Simulation summary

polar orthorhombic HfO<sub>2</sub> in Pca2<sub>1</sub>, Va<sub>O</sub>–Si<sub>Hf</sub> pair, charge +1, spin 1/2, on the O site with 4 Hf at a mean 2.18 Å, about C1 symmetry, nucleus: Hf with 6 O at 2.02 to 2.26 Å, with the most spin | PBEsol on HSE06 geometries (remark: hardly checked against measurements for such a metal; the electron may be partly the host's own; the orbital term is left out, and may be large; the isotropic part lacks core polarization) | isotropic component of the ¹⁷⁷Hf hyperfine tensor: 153 MHz | dipolar ¹⁷⁷Hf hyperfine coupling constant T (A∥ = a<sub>iso</sub> + 2T): 12.0 MHz